First-principles data

r2SCAN meta-GGA predicts that a Si dangling bond (backed by two N and one O) with added O near the interface of Si4O5N2 on Si(001) (4.1 Å into the amorphous Si4O5N2 from interface 1) (remark: one site in one model; the site was built around H, so may be tight; a lower structure may be missing; the passivant also bonds to other atoms; its rebonding leaves an atom further out short of a bond; not checked against measurements) has an E(products) − E(reactants) for passivation by atom exchange with molecular O₂, with ε_F at silicon midgap of -3.81 eV and a passivation energy ΔE_pass with H₂O as precursor and H₂ as by-product (negative = exothermic), E_F at midgap of Si of -1.32 eV. HSE06 hybrid DFT predicts that an N vacancy with added O near the interface of Si3N4 on the polar faces of GaN (1.4 Å into the GaN from interface 1, the Ga face, (0001), of GaN against Si3N4) (remark: one site in one model; not checked against measurements) has a ΔE(passivation) with O₂ molecules as the source or sink of atoms, for ε_F at midgap in GaN (negative values exothermic) of -5.07 eV and a passivation reaction energy (negative if exothermic) from H2O, releasing H2 (Fermi level at mid-gap of GaN) of -2.46 eV.